First-principles data

formula  space group  case  functional  result
MgPd8 (100) surface  No. 139  slab thickness = 8.2 Å  r²SCAN+SOC  D(E) averaged from about 0.2 eV below to about 0.2 eV above E_F 1.359 states/eV per atom
UCu2Ge2  No. 139  hafnium incorporated on the uranium sublattice, 1 of 5 replaced  DFT (LDA)  D(E) averaged from about 0.4 eV below to about 0.4 eV above E_F 1.256 states/eV per atom; near-E_F spin polarization 64.17 %; net spin magnetization integrated over the cell 10.28 μ_B; largest local magnetic moment (spin contribution) 2.089 μ_B